baddeleyite (zirconia), complex formed by Ca substituting for Zr and Ta substituting for Zr, charge -2, spin 1/2, about C1 symmetry, nucleus: Zr with 7 O at 2.06 to 2.27 Å, 3.43 Å from the atom with the most spin by HSE06 (remark: hardly checked against measurements for such a metal; the isotropic part is numerically unsure by about 3 MHz; the isotropic part lacks core polarization) -> ⁹¹Zr principal hyperfine coupling constant of smallest magnitude -9.64 MHz, intermediate-magnitude principal value of the ⁹¹Zr hyperfine tensor -10.8 MHz, zirconium-91 principal hyperfine coupling (largest in magnitude) -11.5 MHz